Calculated properties

| formula | space group | case | functional | remark | formation energy [eV] |
|---|---|---|---|---|---|
| TaSiC₂ | R3m | neutral V_C (site 3 of 8), 48-atom cell, from the pure elements | DFT-PBEsol | - | 2.19 |
| Ba9SrCa2 | P4/mmm | neutral C interstitial, 24-atom cell, from the pure elements | DFT-r2SCAN | - | 1.59 |
| Y4ScSe7 | Cm | neutral Y vacancy (site 2 of 4), 36-atom cell, from the pure elements | vdW-DF2 | doubtful: it includes the strain energy of another functional's geometry | 1.94 |
| ordered In₀.₃₇₅Ga₀.₃₇₅Al₀.₂₅P | Pmm2 | neutral V_Al (site 1 of 2), 64-atom cell, from the pure elements | DFT-PBEsol | - | 4.77 |
| ordered Hf₀.₈Zr₀.₂SeTe | P3m1 | neutral V_Hf (site 2 of 4), 45-atom cell, from the pure elements | HSE06+D3(BJ) | doubtful: it includes the strain energy of another functional's geometry | 5.56 |
| Co₃GaAl₃ | R-3m | neutral Ga_Co, 28-atom cell, from the pure elements | DFT-r2SCAN | doubtful | 1.86 |
| ordered Cs2Rb0.5K0.5Sb | P-6m2 | neutral antisite potassium on the rubidium sublattice, 32-atom cell, from the pure elements | DFT-HSE06 | doubtful: it includes the strain energy of another functional's geometry | -0.11 |
| ScAsSe | I4/mmm | neutral Sc vacancy, 30-atom cell, from the pure elements | mBEEF | doubtful: it includes the strain energy of another functional's geometry | 5.58 |
| BaCaZnS₃ | Cmcm | neutral V_S (5-fold site), 36-atom cell, from the pure elements | rMS-RPBEl | doubtful: it includes the strain energy of another functional's geometry | 3.03 |
| SnSi₁₁ | C222 | neutral Sn_Si (site 2 of 5), 48-atom cell, Si-rich | PET-OMat-S (machine-learned potential) | - | -0.11 |
| Ti₄AlSiC₂ | P-6m2 | neutral V_Ti (site 1 of 2), 32-atom cell, from the pure elements | vdW-DF-cx | doubtful: it includes the strain energy of another functional's geometry | 5.44 |
| Na₄CoO₄ | P-1 | neutral V_O (site 3 of 4), 36-atom cell, from the pure elements | DFT-HSE06 | not the ground state; doubtful: it includes the strain energy of another functional's geometry | 2.62 |
| Ga₃PAsSb | P1 | neutral V_P (site 1 of 2), 24-atom cell, from the pure elements | SOGGA | - | 2.78 |
| ZrGe₄SiN₈ | R3m | neutral V_N (next to 3 Ge and 1 Si), 28-atom cell, from the pure elements | DFT-PBEsol | - | 3.13 |
| Fe₃AlN₄ | R3m | neutral V_Fe (site 1 of 3), 32-atom cell, from the pure elements | SevenNet-0 (machine-learned potential) | - | 1.39 |
| ScRhCu₂ | P4/mmm | neutral V_Sc, 32-atom cell, from the pure elements | r2SCAN+SOC | doubtful: it includes the strain energy of another functional's geometry | 3.27 |
| Y₂Pt₅Si₂ | P4/mmm | neutral V_Si, 36-atom cell, from the pure elements | PET-MAD-S 1.6 (machine-learned potential) | - | 2.22 |
| ordered CsMg₀.₅Cd₀.₅P | P-4m2 | neutral V_P, 24-atom cell, from the pure elements | DFT (LDA) | doubtful: it includes the strain energy of another functional's geometry | 2.63 |
| 6H-Ba₃SrTa₂O₉ | - | neutral V_Ta, 30-atom cell, from the pure elements | DFT-HSE06 | doubtful: it includes the strain energy of another functional's geometry | 17.81 |
| WMo₂Al | Fm-3m | neutral V_Al, 32-atom cell, from the pure elements | DFT-r2SCAN | - | 3.27 |
| NiCuSn₂ | Pmma | neutral V_Ni, 32-atom cell, from the pure elements | vdW-DF2 | doubtful: it includes the strain energy of another functional's geometry | -0.21 |
| Ti₂PtNiCu₂Al₂ | P-4m2 | neutral Ti_Ni, 32-atom cell, from the pure elements | SevenNet-0 (machine-learned potential) | - | 0.65 |
| ZrAgCu | P-6m2 | neutral Zr-on-Ag antisite, 36-atom cell, from the pure elements | DFT-r2SCAN | - | 1.22 |
| Zr₄NbN₅ | R-3m | neutral V_Zr (site 2 of 2), 30-atom cell, from the pure elements | DFT-r2SCAN | - | 2.91 |